Simulation summary

At the r²SCAN+rVV10 level, a surface Si atom (bonded to 4 N; 2.9 Å below the surface's top heavy atom; one of 6 alike) of β-Si<sub>3</sub>N<sub>4</sub>(10-10) termination carrying 4.5 NH<sub>2</sub> + 4.5 NH per nm² shows a shortest Si-N bond distance of 1.72 Å and a longest Si–N bond length of 1.74 Å.